Computed values

Calculations on VSn₄ (space group I4̄2m) (+2% uniaxial strain along [100], other dimensions held) with PBEsol+DMFT yield a largest local d moment surviving at long times in the paramagnet of 0.996 Bohr magnetons, a maximum instantaneous local moment of a d shell of 2.168 Bohr magnetons and a QP mass enhancement of 1.737.
With PBEsol+DMFT, we obtain for MoSn₃S₅Se₃ (space group Cm) a largest local d moment surviving at long times in the paramagnet of 1.085 Bohr magnetons, a maximum instantaneous local moment of a d shell of 2.034 Bohr magnetons and a QP mass enhancement of 1.643.